| Compound | Space group | System | Method | M_tot(host cell + one Zn atom) − M_tot(host cell) [μB] |
|---|---|---|---|---|
| Hf₂Al₄C₅ | R-3m | Znᵢ | r2SCAN | 0.00 |